At the a collision-limit estimate on ωB97M(2)//PBE0-D3(BJ) with Lindemann falloff level, the gas-phase reaction AlH2(Me-amd) → AlH2(CH3NC(CH3)NCH2) + H (Me-amd: N,N'-dimethylacetamidinate) (remark: not checked against measurements) shows a common logarithm of an upper bound to k in s⁻¹ at 300 °C, N2 bath gas at 100 Pa of -17.3.
At the RPBE//rev-vdW-DF2 level, adsorbed cyclo[CH2CHCHCHCHCHCHCH] on the Si-terminated PtSi(011) surface (axes b < a < c) (remark: the same calculation in rev-vdW-DF2 missed its lab check) shows a formation energy referenced to gas-phase CH4 and H2 of 10.08 eV.
According to optB88-vdW//rev-vdW-DF2, surface decomposition of SiH2F* to SiH2* + F* on the Si termination of NbSi2(10-12) (remark: the same calculation in rev-vdW-DF2 missed its lab check; the surface itself rearranges) has an activation energy from the adsorbed reactant of 0.31 eV.
According to ωB97M-V/SMD//B3LYP-D4, the cleavage of the Si–Si bond in the Si cluster model Si(SiH3)2F-SiH3 by HF in water (3 added explicit waters, c(etchant) = 1 mol/L, along the associative path) (remark: this method missed its lab check) has a ΔG(separated reactants → reactant complex) at 25 °C of 26.2 kJ/mol, a G_rel of the intermediate (adduct, 25 °C, separated reactants as reference) of 36.9 kJ/mol and a ΔG of the product complex vs. separated reactants (25 °C) of -76.9 kJ/mol.
At the r²SCAN+rVV10 level, the reaction Ru(dmbd)(CO)3 → Ru(dmbd)(CO)2* + CO (Ru(dmbd)(CO)3 = tricarbonyl(2,3-dimethylbutadiene)ruthenium) at a full inhibitor layer of butylphosphonic acid (bound by BuPO3H2 + OH* → PC4H10O3* + H2O; 3.4 per nm²), less one molecule per cell, on amorphous SiO2 surface with an OH density of 4.1 nm⁻² (1.45 nm² surface unit cell) (remark: not checked against measurements; from a constrained structure, not a true saddle; one patch of a glass that a learned potential made; the constraint may raise the top; the slab has a lower form; the true top may be higher) shows a TS energy relative to separated reactants of 2.11 eV and an activation barrier relative to the adsorbed state of 2.93 eV.
At the harmonic transition-state theory on RPBE//rev-vdW-DF2 level, the reaction Mo(CH3NCH2)(N(CH3)2)3* → Mo(N(CH3)2)3* + CH3NCH2* on Mo(110) shows a log10(kf/s⁻¹) at 200 °C of 10.3, a log10(kf/s⁻¹) at 300 °C of 10.9, a log10(kf/s⁻¹) at 400 °C of 11.3 and a log10 of the site-normalized backward rate constant in s⁻¹ at unit coverages, 300 °C of -4.3.
According to PBE0-D3(BJ)//ωB97X-D3(BJ), the gas-phase EI fragmentation pathway GaOCl + e⁻ → GaCl + O⁺ + 2e⁻ (remark: not checked against measurements) has a thermochemical onset at 0 K of 16.76 eV.
At the r2SCAN level, a Ru atom (bonded to 12 Ru at 2.63 to 2.72 Å; 4.2 Å into the electrode from the electrode's outer plane) in a stack of amorphous SiO2 layer between (0001)-oriented ruthenium electrodes with an additional 1.1 oxygen atoms per square nanometre (remark: one small model of the interface) shows a ground-state net Bader charge on the ruthenium atom of -0.01 e.
At the r2SCAN level, the fcc Cu(111) / Ir2Si-terminated MnP-type IrSi(101) junction (listed from the bottom up, matched at 10:2 surface cells, strained by up to 2.2%, each crystal's close-packed rows turned from the last one's by 7°) (remark: an idealized interface) shows a Q_Bader/A of the lower Cu of 1.0 e/nm² and a net Bader charge per area σ_Bader of the upper IrSi of -1.0 e/nm².
At the CCSD(T)//PBE0-D3(BJ) level, the gas-phase reaction SiI3OC(CH3)(CHC(CH3)(O)) → CH3C(O)CHCCH2 + SiI3OH (remark: the same calculation in ωB97M-V missed its lab check on main-group barriers) shows a ΔH‡ at 298 K for one step of 305.3 kJ/mol.
According to r²SCAN+rVV10, a surface N atom (bonded to 2 Si, and to In of the adsorbate; 1.5 Å below the adsorbate-free surface's top heavy atom) beside the adsorbed product of the step N-InMe2* + NH3 → N-InMe(NH2)* + CH4 (earlier: InMe3 binds at N-H and loses Me as CH4) on β-Si3N4(0001) surface with 6.0 NH2 and 6.0 NH groups per nm² (at a coverage of 0.67/nm²) (remark: the product may have lower forms) has a bond length d(N-Si) of 1.69 Å and a N–In(ads) bond length of 2.12 Å.
According to r2SCAN, Ru on the Si site at the (131) twin boundary in C54 TiSi2 (replacing Si at 1.0 Å from the GB plane, one solute per 0.73 nm² of boundary, axes chosen so that a < b < c) (remark: not checked against measurements) has a solute segregation energy, referenced to a substitutional site in bulk TiSi2 (negative values favour segregation) of -0.97 eV.